DFT results

compound & space group & theory & average distance from Hf to its 3 nearest neighbors [Å] \\
\hline
Hf$_2$Zr$_4$S$_3$ & P$\bar{1}$ & r²SCAN & 2.579 \\
Sc$_4$Hf$_3$Zr$_3$Co$_4$ & P$\bar{1}$ & r²SCAN & 2.598 \\